First-principles data

## tetragonal AgGaSnTe<sub>4</sub> [No. 82]
r2SCAN+rVV10 results
valence-band hole effective mass within the ab plane: 0.42 m₀
m<sub>h</sub>* along c: 0.53 m₀

## orthorhombic CaIrB [No. 64]
DFT-r2SCAN results
orbital-resolved DOS at E<sub>F</sub> for Ca 3d (eV⁻¹ per Ca atom): 0.14
orbital-resolved DOS at E<sub>F</sub> for Ir 5d (eV⁻¹ per Ir atom): 0.23
orbital-resolved DOS at E<sub>F</sub> for B 2p (eV⁻¹ per B atom): 0.32

## La2Pt4AlSi3 [P-4m2]
DFT-r2SCAN results
width of the hyperbolic frequency range: 0.00 eV
mean imaginary part of the interband dielectric function from 800 to 2500 nm: 33

## monoclinic Zr<sub>3</sub>Sn<sub>4</sub>Sb<sub>2</sub> [No. 5]
DFT-r2SCAN results
mean imaginary part of the interband dielectric function from 800 to 2500 nm: 41

## orthorhombic ScRu<sub>3</sub>Ga<sub>2</sub> [No. 65]
DFT-r2SCAN results
average partial charge on scandium by Bader partitioning: 1.52 e
average partial charge on ruthenium by Bader partitioning: -0.73 e
average partial charge on gallium by Bader partitioning: 0.33 e

## orthorhombic ScWCr [No. 74]
DFT-r2SCAN results
d<sub>NN</sub>(W–W): 2.61 Å
nearest-neighbour W–Cr distance: 2.65 Å
nearest-neighbour Sc–Cr distance: 3.07 Å

## monoclinic Rb<sub>2</sub>Tl<sub>2</sub>SnBr<sub>6</sub> [No. 12]
r2SCAN+rVV10 results
m<sub>h</sub>* along [101]: 0.69 m₀
effective hole mass parallel to b: 11 m₀
hole effective mass at 6° from [10−1]: 39 m₀

## monoclinic Sc<sub>4</sub>Ti<sub>2</sub>C<sub>3</sub>S<sub>3</sub> [No. 15]
DFT-r2SCAN results
average partial charge on scandium by Bader partitioning: 1.73 e
average partial charge on titanium by Bader partitioning: 1.72 e
average partial charge on carbon by Bader partitioning: -2.09 e
average partial charge on sulfur by Bader partitioning: -1.36 e